Simulation summary

Q: What does r2SCAN+rVV10 give for Eu₃PbTe₄ [Pmmm]?
A: The density is 7.02 g/cm³, the energy above competing phases is 13 meV/atom, the cohesive energy is 4.13 eV/atom and the states at Fermi level is 0.06 per eV per atom.

Q: What does r2SCAN+rVV10 give for NaZnSb [P63/mmc]?
A: The density is 4.58 g/cm³ and the cohesive energy is 2.26 eV/atom.

Task: estimate the DFT (PBE) result for Mn₃NaO₆ [P1].
Answer: density 4.17 g/cm³ and cohesive energy 4.85 eV/atom

Q: What does r2SCAN meta-GGA give for Rb2NiP2 [Cmcm]?
A: The density is 3.59 g/cm³, the energy above competing phases is -39 meV/atom and the cohesive energy is 3.15 eV/atom.

Q: What does r2SCAN+U give for Mn₃CaO₆ [C2/c]?
A: The density is 4.56 g/cm³.

Task: estimate the r2SCAN meta-GGA result for Li2MgCdAs2 [P-4m2].
Answer: density 4.15 g/cm³, energy above competing phases 2 meV/atom and cohesive energy 2.69 eV/atom

Q: What does DFT (PBEsol) give for Th2OsN4 [I4/mmm]?
A: The density is 11.77 g/cm³ and the states at Fermi level is 0.38 per eV per atom.

Task: estimate the HSE06 hybrid DFT result for HoNaRb₂F₆ [I4/m].
Answer: density 4.45 g/cm³ and energy above competing phases -12 meV/atom

Q: What does DFT (PBE) give for BaPb2NiO6 [P-31m]?
A: The density is 6.64 g/cm³, the energy above competing phases is 65 meV/atom and the cohesive energy is 4.38 eV/atom.

Q: What does r2SCAN+U give for GdFe3(BO3)4 [R32]?
A: The density is 4.62 g/cm³ and the energy above competing phases is 10 meV/atom.

Q: What does DFT (PBE) give for LaLiSbH [P6̄m2]?
A: The density is 5.78 g/cm³, the energy above competing phases is -66 meV/atom and the cohesive energy is 3.61 eV/atom.

Q: What does r2SCAN+U give for alpha-Sr2VO4 [I4/mmm]?
A: The density is 5.14 g/cm³ and the energy above competing phases is -10 meV/atom.

Task: estimate the r2SCAN meta-GGA result for BiAuNa₂ [Cmcm].
Answer: density 7.02 g/cm³, energy above competing phases -34 meV/atom and cohesive energy 2.42 eV/atom

Task: estimate the r2SCAN+rVV10 result for PtRb₂Cl₄F₂ [I4/mmm].
Answer: density 4.20 g/cm³, energy above competing phases 43 meV/atom and cohesive energy 3.45 eV/atom

Q: What does r2SCAN meta-GGA give for CuBa₈S [P3̄m1]?
A: The density is 3.66 g/cm³, the cohesive energy is 2.77 eV/atom and the states at Fermi level is 0.96 per eV per atom.

Q: What does r2SCAN meta-GGA give for Rh₄Y₄Si₇ [Pmma]?
A: The density is 5.92 g/cm³, the energy above competing phases is 40 meV/atom, the cohesive energy is 5.76 eV/atom and the states at Fermi level is 0.34 per eV per atom.

Q: What does r2SCAN+U give for MnCsF₃ [P6₃/mmc]?
A: The density is 4.24 g/cm³ and the energy above competing phases is 65 meV/atom.

Q: What does DFT (PBE) give for Ti₂Be₂O₅ [C2/m]?
A: The density is 3.93 g/cm³, the energy above competing phases is 45 meV/atom, the cohesive energy is 6.51 eV/atom and the states at Fermi level is 0.31 per eV per atom.

Task: estimate the r2SCAN meta-GGA result for ordered Cs₀.₂₅Li₀.₇₅N₃ [C2/m].
Answer: density 2.23 g/cm³, energy above competing phases 109 meV/atom and cohesive energy 4.03 eV/atom

Task: estimate the r2SCAN meta-GGA result for LuLiSe₂ [R3̄m].
Answer: density 6.34 g/cm³ and energy above competing phases -62 meV/atom

Q: What does r2SCAN meta-GGA give for Li₃Al₂H₁₂B [P2₁]?
A: The density is 0.73 g/cm³, the energy above competing phases is 35 meV/atom and the cohesive energy is 2.80 eV/atom.

Task: estimate the r2SCAN meta-GGA result for CePt2Sn2 [P21/m].
Answer: density 11.31 g/cm³, energy above competing phases -15 meV/atom, cohesive energy 5.30 eV/atom and states at Fermi level 0.54 per eV per atom

Task: estimate the DFT (PBE) result for Mg₃Y [Pm3̄m].
Answer: density 2.64 g/cm³, energy above competing phases 15 meV/atom, cohesive energy 2.25 eV/atom and states at Fermi level 0.94 per eV per atom

Q: What does r2SCAN meta-GGA give for Ni₂YbH₇ [C2/m]?
A: The density is 6.49 g/cm³, the energy above competing phases is 107 meV/atom, the cohesive energy is 2.99 eV/atom and the states at Fermi level is 0.37 per eV per atom.